crystal	space group	functional	lowest zone-center optical phonon frequency (negative if imaginary) [cm^-1]
FeGa2Ag3SeS5	P1, no. 1	PET-OMat-S (machine-learned potential)	33.93
Mg2SnCdTe4 (magnesium tin cadmium telluride)	C2/m, no. 12	PET-MAD-S 1.6 (machine-learned potential)	46.22
SnGe5S6	P2/m	PET-OMat-S (machine-learned potential)	-132.4
Co-Pd-Ni compound Co7PdNi2	P3m1, no. 156	SevenNet-l3i5 (machine-learned potential)	38.91
Hf-Zr-Hg compound HfZr4Hg	P4/mmm, no. 123	PET-OMat-S (machine-learned potential)	48.33
Li-Ti-Rh-Pb compound LiTiRhPb	F-43m, no. 216	rVV10	154.0
Zr3Pt	Cmcm	HSE06	66.28
Sc5OsPd4	P4/mmm	SevenNet-l3i5 (machine-learned potential)	36.99
Sc-Ti-Cd compound Sc4TiCd5	P4/mmm, no. 123	PBEsol	57.48
Sn2Ge2SSe3	Cmmm	PET-OMat-S (machine-learned potential)	-143.1
Ca2LuPd7P3	I-4m2	MACE-MPA-0 (machine-learned potential)	45.64
Au3I2ClBr6	C2/m, no. 12	PBEsol	20.75
K2RuI6 (potassium ruthenium iodide)	Fm-3m, no. 225	MACE-MPA-0 (machine-learned potential)	-28.33
ZnHg2Te3 (zinc mercury telluride)	Cmc2_1, no. 36	Stillinger-Weber (force field)	42.56
MgCo2B2 (magnesium cobalt boride)	I4/mmm, no. 139	HSE12s	246.3
YRh2GaSi (yttrium rhodium gallium silicide)	P4/nmm, no. 129	HSE06	71.99